ordered InAs0.2Sb0.8 in Cm, (010) surface plane, 6.8 Å film by HSE → computed min. direct gap 1.114 eV
ordered Cd0.8Zn0.2S in Imm2 by HSEsol → computed min. direct gap 2.079 eV
BNbO4 in F-43m, (110) surface plane, 8.1 Å film by HSE → computed min. direct gap 1.762 eV
ZnCd4Se2Te3 in Imm2, (010) surface plane, 6.6 Å film by HSE → computed min. direct gap 2.040 eV
Zn2NI in Pnma, (100) surface plane, 9.5 Å film by HSE → computed min. direct gap 2.322 eV
MoAlN2 in P3m1, (11-20) surface, 6.0 Å film by HSE → computed min. direct gap 0.879 eV
ZrTeS4 in C2/m, sheet, 3 layers by HSE06+D3 → computed min. direct gap 1.617 eV
CaHOAt in C2/m, (010) surface, 10.4 Å film by HSE → computed min. direct gap 4.081 eV
SrCaAg2As2 in P-3m1, (11-20) surface, 11.1 Å film by HSE → computed min. direct gap 0.524 eV
ZnCd2S3 in Pmn2_1 by HSE → computed min. direct gap 2.311 eV
Ge5SSe3Te in R3m, (11-20) surface plane, 4.0 Å film by HSE → computed min. direct gap 1.553 eV
Rb2HOBr in P2_1/m, (010) surface plane, 4.4 Å film by DFT-LDA → computed min. direct gap 3.132 eV